First-principles data

[rev-vdW-DF2] the reaction CH3CH2I* → C2H5* + I* on Ru(0001) precovered with 11.8 F per nm², 1.02 nm² cell (remark: not checked against measurements; the layer rearranges into a higher form than its reference, and a lower one may exist): Δ_rE for separately adsorbed species = 0.31 eV
[rev-vdW-DF2] CH3C(O)CHC(O)CH3(a) + O(a) → CH3C(O)CHC(CH2)O(a) + OH(a) on the Ir(100) slab, acac: acetylacetonate (remark: not checked against measurements): Δ_rE for separately adsorbed species = -0.58 eV
[rev-vdW-DF2 on r2SCAN+rVV10 geometries] amorphous CaMgSi2O6, reaction Ca-O + H2 → Ca-H + H-O of one molecule with one Ca-O bond, at one 2.45 Å bond picked for a low product, with the attacked Ca bonded to 5 O, and the leaving O to 1 Si, 1 Mg and 1 Ca at angles of 98° and 137° to the bond (remark: the same calculation in r2SCAN+rVV10 missed its lab check on reaction energies; a learned potential made the glass; other bonds change too; the search is unsure in glasses with a metal): overall reaction energy from the free gas molecule and guest-free glass to the product (negative if downhill) = 0.86 eV
[rev-vdW-DF2] the reaction SiH3SiHSiH2* → SiH2SiH* + SiH3* on Co/Si-terminated CoSi2(110) (remark: not checked against measurements): Δ_rE for separately adsorbed species = -0.97 eV
[rev-vdW-DF2] reaction AlH(dmap)* → AlH* + dmap* on Al/Cu-terminated θ-CuAl2(101), dmap: 1-dimethylamino-2-propoxide (remark: this method puts whole depositions too far uphill): Δ_rE for separately adsorbed species = 0.55 eV
[rev-vdW-DF2] Ni(CH2CHCH2)2(ads) → Ni(CH2CHCH2)(CH2CHCH)(ads) + H(ads) on Ni-terminated δ-Ni2Si(100) (axes b < a < c) (remark: this method puts whole depositions too far uphill): Δ_rE for separately adsorbed species = 0.28 eV
[PBE0-D3(BJ) on r2SCAN+rVV10 geometries] amorphous Si28B6P4O75 (BPSG, 3 B : 2 P : 14 Si), reaction Si-O + H2S → Si-SH + H-O of one molecule with one Si-O bond, at one 1.61 Å bond picked as typical, with the attacked Si bonded to 4 O, and the leaving O to 2 Si at an angle of 150° to the bond (remark: the same calculation in r2SCAN+rVV10 missed its lab check on reaction energies; the glass is a bond-switching model): overall reaction energy from the free gas molecule and guest-free glass to the product (negative if downhill) = 1.28 eV
[RPBE//rev-vdW-DF2] CCHCHCHCC(ads) → CCHCHCHC(ads) + C(ads) on mixed-terminated (Al/Ru) RuAl(110) (remark: not checked against measurements): Δ_rE for separately adsorbed species = -0.43 eV
[rev-vdW-DF2//r2SCAN+rVV10] otherwise unpassivated Ge(001)-(2×1), reaction SiCl3* → SiCl2* + Cl* (decomposition of an adsorbed fragment; the group's Cl moves to a surface Ge atom that is two bonds from its site, and its Si atom bonds to a surface Ge atom that is two bonds from its site) at the two atoms of one dimer (Ge-SiCl3 and Ge-Cl), 2.56 nm² cell (remark: not checked against measurements): reaction energy for forming the product at the most favourable site found = 0.11 eV
[RPBE//rev-vdW-DF2] the reaction H2O* + F* → HF* + OH* on Mo(321) precovered with 10.8 F per nm², 1.11 nm² cell (remark: not checked against measurements): Δ_rE for separately adsorbed species = -0.13 eV
[RPBE//r2SCAN+rVV10] hydroxylated h-La2O3(0001) with 10.0 OH/nm², reaction O-H* + O-La(OH)2* → (O)2La(OH)* + H2O (condensation; following O-H* + LaCp3 → O-La(C5H5)2* + CpH and then O-La(C5H5)2* + H2O → O-La(C5H5)(OH)* + CpH and then O-La(C5H5)(OH)* + H2O → O-La(OH)2* + CpH; the grafted La is bonded to one O and two OH of the surface), 1.20 nm² cell (remark: not checked against measurements): E_rxn to fully separated products = 0.96 eV, ΔE_rxn (separated products, best site found) = 0.54 eV, ΔE(ads. products), pre-desorption reaction energy = 0.51 eV, desorption energy of the gas-phase product = 0.45 eV
[rev-vdW-DF2] reaction (EtCp)* → cyclo[C(CHCH3)CHCHCHCH]* + H* on Al-terminated Ni2Al3(10-11) (remark: not checked against measurements): Δ_rE for separately adsorbed species = -0.30 eV
[r2SCAN+rVV10//rev-vdW-DF2] reaction HfHCpCl2* → HfHCl2* + (Cp)* on Hf/N-terminated HfN(100) (remark: this method puts whole depositions too far uphill): Δ_rE for separately adsorbed species = 0.71 eV
[optB88-vdW//rev-vdW-DF2] reaction Ni(iPr-amd)* + H* → Ni* + HiPr-amd* on Al-terminated NiAl(100), HiPr-amd: N,N'-diisopropylacetamidine, iPr-amd: N,N'-diisopropylacetamidinate (remark: this method puts whole depositions too far uphill): Δ_rE for separately adsorbed species = 0.22 eV
[r2SCAN on r2SCAN+rVV10 geometries] amorphous SnO2, reaction Sn-O + HCl → Sn-Cl + H-O of one molecule with one Sn-O bond, lowest found in a search over such bonds (remark: the same calculation in r2SCAN+rVV10 missed its lab check on reaction energies; a learned potential made the glass; the search is unsure in glasses with a metal; the attacked bond doesn't fully break): overall reaction energy from the free gas molecule and guest-free glass to the product (negative if downhill) = -0.12 eV
[optB88-vdW//rev-vdW-DF2] bond-breaking step NH3* → NH2* + H* on oxygen-precovered rhodium (111), 11.9 O nm⁻², 1.01 nm² cell (remark: not checked against measurements): Δ_rE for separately adsorbed species = 1.59 eV